First-principles data

GGA-PBEsol gives Cd2AsCl in P3m1 (remark: doubtful) a G_VRH of 6.90 GPa, a polycrystalline Young's modulus (Hill) of 19.33 GPa, a c11 of 60.34 GPa, a c12 of 50.69 GPa, a c13 of 18.69 GPa and a c33 of 31.55 GPa.